DFT results

compound, symmetry, case, theory, remark, compression modulus [GPa], expt.
HfY2N2S2, I4/mmm, -, MACE-MPA-0 (machine-learned potential), -, 130, -
V2Ir5Mn, Amm2, -, PET-OMat-S (machine-learned potential), -, 249, -
AlGaRh2Zr2, P-6m2, -, DFT-PBEsol, -, 161, -
LiCN (lithium cyanide), Pmmn, -, DFT-PBEsol, -, 33, -
AuCo2Hf2, P4/mbm, -, DFT-PBEsol, -, 180, -
Al2In4P5As, P3m1, -, GFN1-xTB (tight binding), -, 65, -
CrW4NbTiTa, R-3m, "ordering with R-3m symmetry, 100% of pairs unlike", DFT-PBEsol, -, 248, -
LiLuF4, P2/c, -, SevenNet-0+D3(BJ) (machine-learned potential), -, 91, "LiLuF4 (scheelite, I41/a): bulk modulus = 85 GPa (298 K, Birch-Murnaghan fit, synchrotron powder XRD)"
AuAlS2, P42/m, -, hybrid DFT (HSE06), -, 8, -
UO2H2, R-3m, -, SevenNet-l3i5+D3(BJ) (machine-learned potential), -, 35, -
AlMn2WB4, Pmmm, -, DFT (r2SCAN), -, 232, -
AuRuSc2, Pm-3m, -, PET-OMAD-S (machine-learned potential), -, 127, -
BiRuBa2O6, Fm-3m, -, MACE-MPA-0 (machine-learned potential), not the ground state, 124, -
Zn12Mn, Im-3, -, PET-OMat-S (machine-learned potential), -, 72, -
ZrCo7, Fm-3m, on the lattice of ZrIr7, PET-OMat-S (machine-learned potential), -, 30, -
Sr4Al5Si, Amm2, -, DFT (r2SCAN), -, 39, -